[CAM-B3LYP] orthorhombic GaTlLi2Se4 in Fmm2, no. 42: calculated band gap E_g = 4.10 eV
[DFT (PBEsol)] monoclinic VSrO3 in P21/m, no. 11: net spin moment = 0.20 Bohr magnetons per atom